Calculated properties

We ran r2SCAN+rVV10 on the band of the Si-O stretch of OH bonded to Si (mixed with the bend of OH bonded to Si; motion of the slab's own bonds; 3 modes per cell) at the reacting site before the step Hf-O-H* + HfCl4 → Hf-O-HfCl3* + HCl (earlier: HfCl4 binds at O-H and loses Cl as HCl, then H2O replaces the grafted group's Cl with OH, releasing HCl (three times)) on α-cristobalite SiO2(101) with 4.9 single silanols per nm² (1.6 nm² cell) (remark: such values missed their lab check in r2SCAN+rVV10) and found that its intensity-weighted band centre (harmonic) is 936 1/cm and its harmonic wavenumber after deuteration (H → D) is 945 1/cm. When the band of the Si-O stretch of OH bonded to Si (2 modes per cell) at the reacting site before the step O-H* + Hf(NEtMe)4 → O-Hf(NEtMe)3* + HNEtMe on Si(100)-(2×1) with 0.5 ML OH and 0.5 ML H (one of each on every dimer, OH all on one side of the row) (1.2 nm² cell) is calculated with r2SCAN+rVV10, the intensity-weighted band centre (harmonic) is 817 1/cm and the harmonic wavenumber after deuteration (H → D) is 827 1/cm. When a hydrogen interstitial defect in o-hafnium dioxide [Pca2₁, #29] (charge +1, C1 symmetry, local vibrational mode: the 2nd highest of 3, a bend or wag of H across its bond to O) is calculated with RPBE at r2SCAN's lattice, the harmonic wavenumber is 945 1/cm. We ran r2SCAN+rVV10 on the band of the bend of CH bonded to two C and Hf (the 5th highest in wavenumber of 5 such; 5 modes per cell) at the reacting site after the step N-H* + Hf(MeCp)2Me(OMe) → N-Hf(MeCp)2(OMe)* + CH4 on β-Si₃N₄(0001) covered with NH₂ (6.0 nm⁻²) and NH (6.0 nm⁻²) (1.5 nm² cell) (remark: such values missed their lab check in r2SCAN+rVV10; the product may have lower forms) and found that its intensity-weighted band centre (harmonic) is 815 1/cm and its harmonic wavenumber after deuteration (H → D) is 633 1/cm. We ran RPBE at r2SCAN's lattice on N on O's site in α-Al2O3 [R-3c] (charge +3, C1 symmetry, local vibrational mode: the only one) (remark: its lab check passed, but had no case like this; the structure may be metastable in r2SCAN; may lie within the host's longitudinal optical band) and found that its harmonic wavenumber is 865 1/cm. We ran r²SCAN on a defect pair of a vacancy on the silicon sublattice and a hydrogen interstitial defect in 4H-silicon carbide (4H polytype, charge -3, Cs symmetry, local vibrational mode: the highest of 3 found about its light atoms, mainly a stretch of C-H) (remark: further local modes may be missing) and found that its harmonic wavenumber is 2933 1/cm, its harmonic vibrational frequency of the deuterated defect (H → D) is 2151 1/cm and its wavenumber ν̃ in the harmonic approximation (C-13 rather than C-12 at a site 1.10 Å away from the defect's H) is 2925 1/cm.